PBE0-D3(BJ)//ωB97X-D3(BJ) predicts that the product complex of the gas-phase ligand exchange PtF6 + SiH3N(CH3)2 → Pt(N(CH3)2)F5 + SiH3F (S = 1) (remark: not checked against measurements; strong spin-orbit coupling is left out) has an enthalpy relative to the separated reactants at 298 K of -384.2 kJ/mol.
rev-vdW-DF2 gives a WS2 monolayer on a polar single-layer CuBiP2S6 substrate (cells: 2×2 on 1×1, strained to fit: polar layer, polar-layer dipole: away from WS2, contact side: Cu-free) (remark: not checked against measurements; this method probably binds layers somewhat too strongly) a binding energy per area between adjacent layers of 16.79 meV/Å^2.
r2SCAN with a full core hole predicts that an O atom (neighbours Zn at 1.98 Å (which has 4 O), In at 2.11 Å (5 O), In at 2.11 Å (6 O)) in amorphous In-Ga-Zn oxide (In:Ga:Zn = 2:3:1) (defect-free, quenched sample 8, 1 eV broadening, energy scale calibrated to ZnO's measured peak) (remark: such values missed their lab check; a learned potential made the glass) has an energy of the 5th of 5 peaks in the oxygen K-edge X-ray absorption spectrum of 544.0 eV.
binary-encounter-Bethe (BEB) theory on G0W0 levels//ωB97X-D3(BJ) predicts that gaseous SiH3(OSiMe3) (name: (trimethylsiloxy)silane) (remark: not checked against measurements) has a total cross section for ionization by electron impact at 100 eV of 17.8 Å², a total cross section for ionization by electron impact at 200 eV of 13.9 Å², a total cross section for ionization by electron impact at 500 eV of 8.03 Å² and a total cross section for ionization by electron impact at 1000 eV of 4.83 Å².
PW6B95-D3(BJ)//ωB97X-D3(BJ) gives the gas-phase protolysis SiH2I2 + (CH3)2NNH2 → SiHI2NHN(CH3)2 + H2 a molar reaction enthalpy ΔrH at T = 298 K of -61.5 kJ/mol.
ωB97M-V//ωB97X-D3(BJ) predicts that the gas-phase dissociation TiCl4(py)⁺ → TiCl4 + pyridine⁺ (py: pyridine) (remark: not checked against measurements) has a dissociation energy at 0 K of 0.39 eV.
RPBE gives a complex of a Ta vacancy and the O interstitial (V_Ta–O_i) in cubic Ta in #229 (remark: not checked against measurements) a defect formation energy relative to the lowest-energy O site of 1.95 eV.
PBEsol on r2SCAN geometries gives a Be-on-N substitution (Be_N) in tetragonal Ta4N5 in #87 (energetically preferred site among the inequivalent ones) (remark: not checked against measurements) a dissolution energy of Be with bulk Be and N2 as reference states of 3.21 eV.
PBEsol ΔSCF on HSE06 geometries predicts that an O atom (bonded to 2 Si at 1.63 to 1.64 Å with an angle of 150°; 0.0 Å from the defect's centre; 4.2 Å into the amorphous SiO2 from the interface) at an O dangling bond (backed by one Si) (charge 0; spin moment 1 μB; 4.2 Å into the amorphous SiO2 from the interface) in a stack of Si(111) with an overlayer of SiO2 (remark: atoms' shifts narrowly missed their lab check; one small model of the interface; atoms move off their sites; the defect has rebonded away from its first site) has an initial-state component of the O 1s binding-energy shift, referenced to the average peak position inside the pristine a-SiO2 of 0.18 eV and a core-hole relaxation contribution to the O 1s chemical shift vs. the defect-free a-SiO2 interior average of -0.32 eV.
harmonic transition-state theory on r2SCAN+rVV10//rev-vdW-DF2 predicts that Ni(tmeda)Cl2* + Al(CH3)2Cl* → Ni(tmeda)Cl* + Al(CH3)2Cl2* on Al-terminated NiAl(100) (tmeda: tetramethylethylenediamine) (remark: the same calculation in rev-vdW-DF2 missed its lab check on barriers; the barrier may be far too high, as the path may not begin at the reactant's lowest pose) has a log10 of the forward rate constant in site⁻¹ s⁻¹ at 200 °C and unit coverages of -1.8, a log10 of the forward rate constant in site⁻¹ s⁻¹ at 300 °C and unit coverages of 0.9, a log10 of the forward rate constant in site⁻¹ s⁻¹ at 400 °C and unit coverages of 2.8 and a log10 of the reverse rate constant in s⁻¹ at 300 °C, per site at unit coverages of 2.8.
HSE06 gives a complex of a Hf-on-Al substitution and a Hf-on-Al substitution (Hf_Al–Hf_Al) in wurtzite AlN (charge -1, spin 1/2, about Cs symmetry, nucleus: Al with 4 N at 1.83 to 1.91 Å, 3.01 Å from the atom with the most spin) a ²⁷Al quadrupolar coupling constant of -2.76 MHz, an EFG asymmetry parameter η of 0.16, a Voronoi atomic spin population ρ of 0.044 electrons, a s-projected spin magnetization within the atom's PAW sphere of 0.001 electrons, a Np↑ − Np↓ in the atom's PAW sphere of 0.003 electrons and an integrated d spin density inside the atomic PAW sphere of 0.007 electrons.
DD-PBE0 on r2SCAN geometries gives amorphous LaAlO3 with one added Ag atom (charge state +1, EF at midgap, averaged over the lowest-energy site of each cell) (remark: not checked against measurements; a learned potential made the glass) a formation energy with μ_Ag set to the energy of an isolated Ag atom of -1.28 eV.